{"formula": "trigonal intermetallic CoAgAl2", "sg": "P-3m1", "case": "(10-10) surface plane, film thickness 9.8 Å", "xc": "DFT-PBEsol", "work function Φ [eV]": 4.2}
{"formula": "LiTiIrSi", "sg": "F-43m", "case": "neutral Li vacancy, 64-atom cell, from the pure elements", "xc": "DFT-PBEsol", "E_f [eV]": 1.1}
{"formula": "inverse spinel TiMg2O4", "sg": "Imma", "xc": "r2SCANh", "computed largest energy gap near the Fermi level [eV]": 3.992, "computed energy gap between occupied and unoccupied states [eV]": 3.992}
{"formula": "tetragonal iron nickel indium carbide (FeNi2InC)", "sg": "P4/mmm", "xc": "PBEsol+DMFT", "remark": "not the ground state", "maximum long-time d-shell magnetic moment in the paramagnetic phase [μB]": 1.174, "instantaneous d-shell moment (maximum over sites) [μB]": 2.022}
{"formula": "tetragonal lanthanum copper aluminum silicide (LaCuAlSi2)", "sg": "I-4m2", "case": "(100) surface plane, film thickness 8.1 Å", "xc": "DFT-PBEsol", "surface formation energy [J m-2]": 1.2}
{"formula": "orthorhombic La2LiO3H", "sg": "Immm", "case": "(010) surface plane, film thickness 3.7 Å", "xc": "DFT-HSE06", "ionisation energy [eV]": 5.4}
{"formula": "AlBP2", "sg": "Pmn21", "case": "Zn substituting for Al, 1 in 8", "xc": "DFT-HSE06", "remark": "doubtful: it includes the strain energy of another functional's geometry", "substitutional energy [eV]": 1.1}
{"formula": "rhombohedral potassium nitride (KN3)", "sg": "R-3m", "case": "(11-20) surface plane, film thickness 4.1 Å", "xc": "PET-OMat-S (machine-learned potential)", "surface formation energy [J m-2]": 0.1}
{"formula": "rhombohedral intermetallic Nb4W2RuCu", "sg": "R-3m", "case": "molybdenum substitutional on tungsten (MoW), substitution level 1/8", "xc": "DFT-r2SCAN", "substitutional energy [eV]": -0.3}
{"formula": "tetragonal Cu3Ba2Se2O2", "sg": "I4/mmm", "xc": "DFT-r2SCAN", "lowest zone-centre optic mode frequency (negative when imaginary) [1/cm]": 49.02}
{"formula": "rhombohedral intermetallic Li4SrBi2", "sg": "R-3m", "case": "(11-20) surface plane, film thickness 11.9 Å", "xc": "HSE12+SOC", "CBM depth below vacuum [eV]": 3.0}
{"formula": "Ti3B4", "sg": "C2/m", "case": "Au substituting for Ti (7-fold site), 1 in 15", "xc": "optB88-vdW", "remark": "doubtful: it includes the strain energy of another functional's geometry", "substitutional energy [eV]": 2.7}